First-principles data

amorphous In-Ga oxide (In:Ga = 1:2), O atom (bonded to 1 In and 2 Ga; 3.62 Å from the defect) at an O vacancy holding two H (charge +2; as one H on metal and a hydroxyl; the missing O was bonded to 1 In and 2 Ga; nearest metals Ga at 1.9 Å, In at 2.2 Å, Ga at 2.5 Å, Ga at 2.8 Å and Ga at 3.6 Å) by DFT-r2SCAN (remark: not checked against measurements; a learned potential made the glass; without the cell's charged background, about 0.2 eV higher per unit of positive charge; with the core hole its sign may differ) → initial-state O 1s binding energy relative to the average for oxygen in the defect-free film 0.14 eV, initial-state ΔBE(O 1s) vs. the same atom without the defect 0.16 eV